First-principles data

| crystal | space group | system | experiment | theory | remark | calculated band gap [eV] |
|---|---|---|---|---|---|---|
| Cd2ZnTe3 | Imm2 | - | - | DFT-LDA | - | 0.83 |
| GaSe | - | sheet | - | DFT-LDA | - | 2.15 |
| SrMnSi | P4/nmm, #129 | keeping the CaMnSi lattice | - | DFT (PBEsol) | - | 0.00 |
| NaNbSeS | P-6m2, #187 | - | - | DFT (PBE) | - | 0.61 |
| h-boron nitride | P63/mmc, #194 | uniaxially strained by +1.2% along [11-20] | unstrained BN (hexagonal, P63/mmc): band gap = 5.96 eV (quasi-direct) | rev-vdW-DF2 | - | 3.45 |
| MoSn2Se6 | C2/m, #12 | - | - | r2SCAN meta-GGA | not the ground state | 0.00 |
| ScZnInO4 | R3m, #160 | +2% equibiaxial strain in (0001), other strain components zero | - | DFT-LDA | - | 1.42 |
| LaIr3Ge2 | P6/mmm, #191 | - | - | r2SCAN+rVV10 | - | 0.00 |
| Pt2Bi3 | P63/mmc, #194 | - | - | DFT (PBE) | - | 0.00 |
| Li2AgAl | F-43m | - | - | AM05 | - | 0.00 |
| Ta2Se5 | Pmmn | - | - | DFT (PBEsol) | - | 0.49 |
| HfMo2TiO8 | Pm, #6 | P = 8 GPa | - | HSE03 | - | 0.00 |